Relaxed structures from a DFT study of the reaction TiCpCl3* + H* → TiCpCl2* + HCl* on Al-terminated Al3Ti(110) precovered with 17.1 H per nm²

They can include metastable forms and reference structures, such as a clean host or a free molecule. Learned potentials proposed many of the starting structures, and made any amorphous part.

A slab (Al66H24Ti18), relaxed in rev-vdW-DF2 with the first 48 atoms held:
108
Lattice="10.842 0 0 -2.7105 12.9145 0 0 0 27.5" pbc="T T F"
Al 1.355 2.152 6
Al 4.066 2.152 6
Al 6.776 2.152 6
Al 9.487 2.152 6
Al -1.355 6.457 6
Al 1.355 6.457 6
Al 4.066 6.457 6
Al 6.776 6.457 6
Al -1.355 10.762 6
Al 1.355 10.762 6
Al 4.066 10.762 6
Al 6.776 10.762 6
Al 0 0 7.355
Ti 2.711 0 7.355
Al 5.421 0 7.355
Ti 8.132 0 7.355
Ti 0 4.305 7.355
Al 2.71 4.305 7.355
Ti 5.421 4.305 7.355
Al 8.132 4.305 7.355
Al 0 8.61 7.355
Ti 2.711 8.61 7.355
Al 5.421 8.61 7.355
Ti 8.131 8.61 7.355
Al 1.355 2.152 8.71
Al 4.066 2.152 8.71
Al 6.776 2.152 8.71
Al 9.487 2.152 8.71
Al -1.355 6.457 8.71
Al 1.355 6.457 8.71
Al 4.066 6.457 8.71
Al 6.776 6.457 8.71
Al -1.355 10.762 8.71
Al 1.355 10.762 8.71
Al 4.066 10.762 8.71
Al 6.776 10.762 8.71
Ti 0 0 10.066
Al 2.711 0 10.066
Ti 5.421 0 10.066
Al 8.132 0 10.066
Al 0 4.305 10.066
Ti 2.71 4.305 10.066
Al 5.421 4.305 10.066
Ti 8.132 4.305 10.066
Ti 0 8.61 10.066
Al 2.711 8.61 10.066
Ti 5.421 8.61 10.066
Al 8.131 8.61 10.066
Al 1.319 2.131 11.369
Al 6.738 2.155 11.435
Al 9.435 2.169 11.437
Al 6.77 6.439 11.407
Al 4.06 6.477 11.419
Al 9.483 6.464 11.427
Al -1.384 10.758 11.437
Al 4.034 10.763 11.419
Al 6.759 10.76 11.436
Al 4.031 2.184 11.458
Al 1.362 6.418 11.461
Al 1.332 10.785 11.47
Al 5.353 0.169 12.733
Al 2.685 4.141 12.732
Al 8.094 4.239 12.701
Al -0.062 8.667 12.654
Al 5.37 8.687 12.678
Ti 8.065 0.019 12.772
Al 10.748 0.064 12.773
Ti 5.396 4.318 12.78
Ti 2.666 8.608 12.835
Ti 8.074 8.577 12.816
Ti 2.646 0.026 12.932
Ti -0.004 4.335 12.882
H 3.997 4.916 13.891
H 6.639 8.044 13.908
H -1.481 12.18 13.908
H 3.958 12.31 13.87
Al 1.219 2.204 13.992
H 9.363 4.822 13.961
H 1.25 8.18 13.985
Al 9.443 2.05 14.139
Al 6.601 10.885 14.147
Al 6.823 2.274 14.167
Al 6.647 6.224 14.208
Al 1.236 6.345 14.222
Al 3.938 6.7 14.226
Al 9.323 6.704 14.217
Al 3.893 10.503 14.249
Al 1.201 10.773 14.181
Al 4.158 2.225 14.348
Al -1.599 10.38 14.288
H 8.105 0.729 14.438
H 2.477 1.06 14.46
H 5.562 3.675 14.47
H 0.59 12.345 14.528
H 0.589 4.749 14.568
H 8.562 8.647 14.59
H 3.186 8.758 14.587
H 5.691 1.539 15.201
H 8.216 2.769 15.204
H 2.595 6.125 15.319
H 7.992 6.109 15.339
H -0.159 6.936 15.277
H 5.271 6.857 15.33
H -0.162 10.21 15.282
H 5.301 10.305 15.297
H 2.576 11.13 15.29
H 7.926 11.094 15.318
H 3.502 2.727 15.732
